DFT results

At the HSE06@PBE level, a (11-20)-oriented PbS surface (space group P6₃mc) (t_film = 8.2 Å) shows a VBM depth below vacuum of 5.00 eV. Experiment gives PbS (Fm-3m) an ionisation energy of 5 eV (photoemission threshold). According to DFT-PBEsol, Pt on the Ru site (Pt_Ru) in MgRuSn₄ (space group I4/mcm) (substituted fraction x = 1/4) has a substitution energy of 0.23 eV.